First-principles data

As measured, CdSiAs2 (I-42d) has a formation enthalpy of -74.5 kJ/mol. chalcopyrite cadmium silicon diarsenide in I4̄2d was studied in rMS-RPBEl, where its energy of formation equals -0.12 eV/atom.
Within RPA@r2SCAN, PbZrO₃ (lead(II) zirconate) in R3̄c is found to have an energy of formation of -2.68 eV/atom.
RbK₂AsF₆ in Fm3̄m was studied in DFT (r2SCAN), where its energy of formation equals -2.60 eV/atom.
Within DFT (r2SCAN), Zn₂Pd₂Ba₃ in Immm is found to have an energy of formation of -0.46 eV/atom.
Within rVV10, Zr₃Se₂Te₄ in P3̄m1 is found to have an energy of formation of -0.99 eV/atom.
WSrBa₂O₆ in C2/m was studied in DFT (PBEsol), where its energy of formation equals -2.85 eV/atom.
Within BEEF-vdW, SmZn5 in P6/mmm (remark: doubtful: it includes the strain energy of another functional's geometry) is found to have an energy of formation of -0.22 eV/atom.
Within r2SCAN+D3(BJ), Bi2Sb4SeTe8 in P3m1 is found to have an energy of formation of -0.18 eV/atom.
CsRbCu2F6 in I422 was studied in PET-MAD-S 1.6 (machine-learned potential), where its energy of formation equals -2.32 eV/atom.
Within DFT (LDA), Ca₂TeSe₂ in I4/mmm is found to have an energy of formation of -1.53 eV/atom.
Within vdW-DF-C09, La4Ga3Sn in Pmm2 (remark: doubtful: it includes the strain energy of another functional's geometry) is found to have an energy of formation of -0.64 eV/atom.
TaRb₂FrTe₄ in I4̄2m was studied in DFT (PBEsol), where its energy of formation equals -0.70 eV/atom.
Within DFT (r2SCAN), Al₅RhCo₂Ir₂ in C2/m (remark: doubtful: it includes the strain energy of another functional's geometry) is found to have an energy of formation of -0.88 eV/atom.
Within hybrid DFT (HSE06), PVO4 in Cmcm is found to have an energy of formation of -2.07 eV/atom.
Within RPA@r2SCAN, ordered IrIn₀.₂Al₀.₈ in P4/mmm is found to have an energy of formation of -0.83 eV/atom.
Within hybrid DFT (HSE06), InCoRhTi in I4̄m2 (remark: doubtful: it includes the strain energy of another functional's geometry) is found to have an energy of formation of -0.68 eV/atom.
Ga₃IrHf₂ in R3̄m was studied in r2SCAN+SOC (remark: doubtful: it includes the strain energy of another functional's geometry), where its energy of formation equals -0.62 eV/atom.
Within hybrid DFT (HSE06), V5Mo2 in I4/mmm is found to have an energy of formation of -0.06 eV/atom.
Within hybrid DFT (HSE06), Pd₃PtMg₂ in Cmmm is found to have an energy of formation of -0.72 eV/atom.
Cs₂SbF₆ in Fm3̄m was studied in DFT (PBEsol), where its energy of formation equals -2.55 eV/atom.
CuRu₃Ti₄ in Fmmm was studied in BEEF-vdW (remark: doubtful: it includes the strain energy of another functional's geometry), where its energy of formation equals -0.55 eV/atom.
Within MACE-MPA-0 (machine-learned potential), Al₂In₃N₂As₃ in R3m is found to have an energy of formation of -0.16 eV/atom.
Within DFT (LDA), NiPt₂Mg in P4/mmm (spins ferromagnetic) (remark: doubtful: it includes the strain energy of another functional's geometry) is found to have an energy of formation of -0.48 eV/atom.
Fe3Pt12Al in P4/mmm was studied in OFR2 (remark: not the ground state; doubtful: it includes the strain energy of another functional's geometry), where its energy of formation equals -0.32 eV/atom.